PET-MAD-S 1.6+D3(BJ) (machine-learned potential) gives rhombohedral BiSbSeTe₂ (R3m, No. 160) a Voigt–Reuss–Hill shear modulus of 19.45 GPa, a VRH Young's modulus of 48.62 GPa, an elastic tensor component C11 of 68.05 GPa, an elastic tensor component C12 of 20.17 GPa, an elastic tensor component C13 of 19.87 GPa and an elastic tensor component C33 of 42.63 GPa.